Simulation summary

- gas-phase reaction Ag(hfac)(vtms) → Ag(hfac) + SiMe3(vinyl), hfac: hexafluoroacetylacetonato, vtms: vinyltrimethylsilane: a collision-limit estimate on PBE0-D3(BJ) (remark: not checked against measurements) upper bound on log10(k∞/s⁻¹) at 200 °C 4.6, upper bound on log10(k∞/s⁻¹) at 300 °C 7.2, upper bound on log10(k∞/s⁻¹) at 400 °C 9.1
- gas-phase reaction IrCl(cod) → IrCl + cod, cod: 1,5-cyclooctadiene: a collision-limit estimate on ωB97M(2)//PBE0-D3(BJ) (remark: not checked against measurements; spin-orbit coupling is treated only roughly) upper bound on log10(k∞/s⁻¹) at 200 °C -31.6, upper bound on log10(k∞/s⁻¹) at 300 °C -22.7, upper bound on log10(k∞/s⁻¹) at 400 °C -16.4